DFT results

formula	space group	system	theory	remark	result
Zr8ZnCd3O2	P1	-	SevenNet-0 (machine-learned potential)	doubtful: it relaxed to a cell whose proportions differ from the given one's by over 8%	energy of formation -0.6 eV per atom
Ca2LaN2	R-3m	neutral Ca vacancy, 35-atom cell, from the pure elements	PET-OMat-S (machine-learned potential)	doubtful: it includes the strain energy of another functional's geometry	defect formation energy 2.0 eV